Computed values

Calculations on amorphous GeO2–La2O3–TiO2 (60.9 mol% GeO2, 14.9 mol% La2O3, 24.1 mol% TiO2) with r2SCAN+rVV10 (remark: a learned potential made the glass) yield a mass density of 4.782 g/cm^3, a Young's modulus E of 79.9 GPa, a mean cation coordination number of 5.33, an average bond distance of 2.085 Å and an energy of formation ΔEf of -2.59 eV per atom.

With r2SCAN+rVV10, we obtain for amorphous Hf55Al25Si20 oxide (remark: a learned potential made the glass) a mass density of 6.705 g/cm^3, a Young's modulus E of 123 GPa, a mean cation coordination number of 5.45, an average bond distance of 1.974 Å and an energy of formation ΔEf of -3.43 eV per atom.

With r2SCAN+rVV10, we obtain for amorphous SiO2–MgO–ZrO2 (66 mol% SiO2, 19 mol% MgO, 15 mol% ZrO2) (remark: a learned potential made the glass) a mass density of 2.892 g/cm^3, a Young's modulus E of 77.2 GPa, a mean cation coordination number of 4.41, an average bond distance of 1.797 Å and an energy of formation ΔEf of -3.06 eV per atom.

Calculations on amorphous Al2O3–HfO2–SiO2 (22.7 mol% Al2O3, 44.2 mol% HfO2, 33.1 mol% SiO2) with r2SCAN+rVV10 (remark: a learned potential made the glass) yield a mass density of 5.466 g/cm^3, a Young's modulus E of 134 GPa, a mean cation coordination number of 5.10, an average bond distance of 1.915 Å and an energy of formation ΔEf of -3.31 eV per atom.

With r2SCAN+rVV10, we obtain for amorphous Se57Te23As20 (remark: a learned potential made the glass) a mass density of 4.788 g/cm^3, a Young's modulus E of 16.6 GPa, an average coordination number Z of 2.26, an average bond distance of 2.510 Å and an energy of formation ΔEf of 0.0378 eV per atom.

With r2SCAN+rVV10, we obtain for amorphous In2O3–ZnO–SiO2 (48.1 mol% In2O3, 26.7 mol% ZnO, 25.2 mol% SiO2) (remark: a learned potential made the glass) a mass density of 5.966 g/cm^3, a Young's modulus E of 96.8 GPa, a mean cation coordination number of 5.12, an average bond distance of 2.068 Å and an energy of formation ΔEf of -1.99 eV per atom.

With r2SCAN+rVV10, we obtain for amorphous As31In17Te29Se23 (remark: a learned potential made the glass) a mass density of 5.311 g/cm^3, a Young's modulus E of 23.9 GPa, an average coordination number Z of 2.96, an average bond distance of 2.663 Å and an energy of formation ΔEf of -0.143 eV per atom.

Calculations on amorphous Si0.51Al0.49O1.21N0.36 with r2SCAN+rVV10 (remark: a learned potential made the glass) yield a mass density of 2.880 g/cm^3, a Young's modulus E of 142 GPa, a mean cation coordination number of 4.16, an average bond distance of 1.747 Å and an energy of formation ΔEf of -2.58 eV per atom.

With r2SCAN+rVV10, we obtain for amorphous Te58Si22Ge10Sb10 (remark: a learned potential made the glass) a mass density of 4.817 g/cm^3, a Young's modulus E of 19.4 GPa, an average coordination number Z of 2.78, an average bond distance of 2.626 Å and an energy of formation ΔEf of 0.0293 eV per atom.

With DFT (r2SCAN), we obtain for amorphous Co55B28Fe11P6 (remark: a learned potential made the glass) a mass density of 7.698 g/cm^3, an average coordination number Z of 11.7, an average bond distance of 2.355 Å and an energy of formation ΔEf of -0.0726 eV per atom.

With r2SCAN+rVV10, we obtain for amorphous Si37Se30As28Sb5 (remark: a learned potential made the glass) a mass density of 3.795 g/cm^3, a Young's modulus E of 32.7 GPa, an average coordination number Z of 3.07, an average bond distance of 2.389 Å and an energy of formation ΔEf of -0.109 eV per atom.

With a learned potential, we obtain for amorphous SiO2–Y2O3–Ta2O5 (74.2 mol% SiO2, 18.2 mol% Y2O3, 7.5 mol% Ta2O5) a mass density of 3.786 g/cm^3, an atomic density (N) of 70.20 atoms/nm³ and a mean cation coordination number of 4.888.

Calculations on amorphous ZnO-In2O3-SnO2 (molar ratio 50.6:23.5:25.9) with r2SCAN+rVV10 (remark: a learned potential made the glass) yield a mass density of 6.495 g/cm^3, a Young's modulus E of 107 GPa, a mean cation coordination number of 5.16, an average bond distance of 2.081 Å and an energy of formation ΔEf of -1.70 eV per atom.

With r2SCAN+rVV10, we obtain for amorphous Se73As14Te13 (remark: a learned potential made the glass) a mass density of 4.483 g/cm^3, a Young's modulus E of 13.8 GPa, an average coordination number Z of 2.17, an average bond distance of 2.446 Å and an energy of formation ΔEf of 0.0596 eV per atom.

Calculations on amorphous Si42Al30B28 oxynitride with 15% N with r2SCAN+rVV10 (remark: a learned potential made the glass) yield a mass density of 2.374 g/cm^3, a Young's modulus E of 79.4 GPa, a mean cation coordination number of 3.75, an average bond distance of 1.634 Å and an energy of formation ΔEf of -2.57 eV per atom.

Calculations on amorphous Se76Sn11In7Te6 with r2SCAN+rVV10 (remark: a learned potential made the glass) yield a mass density of 4.813 g/cm^3, a Young's modulus E of 17.6 GPa, an average coordination number Z of 2.57, an average bond distance of 2.548 Å and an energy of formation ΔEf of -0.144 eV per atom.

With DFT (r2SCAN), we obtain for amorphous W56N39Si5 (remark: a learned potential made the glass) a mass density of 13.94 g/cm^3 and an energy of formation ΔEf of -0.00949 eV per atom.

With a learned potential, we obtain for amorphous Te49.2Ge40Se10.8 a mass density of 5.196 g/cm^3, an atomic density (N) of 31.18 atoms/nm³ and a MCN of 2.897.

With DFT (r2SCAN), we obtain for amorphous Fe65Al16B13Y6 (remark: a learned potential made the glass) a mass density of 6.283 g/cm^3, an average coordination number Z of 12.0, an average bond distance of 2.592 Å and an energy of formation ΔEf of -0.0410 eV per atom.

Calculations on amorphous Ti51La29Ge20 oxide with r2SCAN+rVV10 (remark: a learned potential made the glass) yield a mass density of 4.763 g/cm^3, a Young's modulus E of 92.0 GPa, a mean cation coordination number of 5.87, an average bond distance of 2.131 Å and an energy of formation ΔEf of -3.15 eV per atom.

With r2SCAN+rVV10, we obtain for amorphous S71Sb29 (remark: a learned potential made the glass) a mass density of 3.580 g/cm^3, a Young's modulus E of 19.7 GPa, an average bond distance of 2.412 Å and an energy of formation ΔEf of -0.102 eV per atom.

With DFT (r2SCAN), we obtain for amorphous W61Ni39 (remark: a learned potential made the glass) a mass density of 16.02 g/cm^3, an average coordination number Z of 12.5, an average bond distance of 2.717 Å and an energy of formation ΔEf of 0.246 eV per atom.

With r2SCAN+rVV10, we obtain for amorphous Ge20In20Te60 (remark: a learned potential made the glass) a mass density of 5.650 g/cm^3, a Young's modulus E of 26.2 GPa, an average coordination number Z of 3.07, an average bond distance of 2.796 Å and an energy of formation ΔEf of -0.136 eV per atom.

Calculations on amorphous Ge27Se27Te24Si22 with r2SCAN+rVV10 (remark: a learned potential made the glass) yield a mass density of 4.394 g/cm^3, a Young's modulus E of 27.5 GPa, an average coordination number Z of 2.97, an average bond distance of 2.490 Å and an energy of formation ΔEf of -0.0815 eV per atom.